Simulation summary

At the r²SCAN+rVV10 level, trigonal Na3C4S (space group No. 156) shows an absolute reflectance anisotropy between polarizations at 1064 nm of 70 points.